Calculated properties

4H-SiC [P63mc], Mg on Si's site next to interstitial O, 4H polytype, charge -1, spin 1/2, on the quasi-cubic site of Si, about Cs symmetry, nucleus: O with 1 C at 1.35 Å, 1 Si at 1.63 Å and 1 Mg at 1.94 Å, part of the defect, 1.35 Å from the atom with the most spin by DD-PBE0 on HSE06 geometries → ¹⁷O Fermi contact term -22.8 MHz, axial component of the ¹⁷O hyperfine tensor, (A∥ − A<sub>iso</sub>)/2 -16.6 MHz, ¹⁷O quadrupolar coupling constant C<sub>Q</sub> -7.69 MHz, net spin within the atom's Voronoi cell 0.093 electrons
MgO [Fm-3m], Na-vacancy pair (NaMg–VO), charge 0, spin 1/2, about C4v symmetry, nucleus: O with 6 Mg at 2.09 to 2.11 Å, 6.33 Å from the atom with the most spin, mean of 4 alike by PBEsol on HSE06 geometries → ¹⁷O Fermi contact term -1.99 MHz, axial component of the ¹⁷O hyperfine tensor, (A∥ − A<sub>iso</sub>)/2 -0.14 MHz, ¹⁷O quadrupolar coupling constant C<sub>Q</sub> 0.09 MHz, net spin within the atom's Voronoi cell 0.001 electrons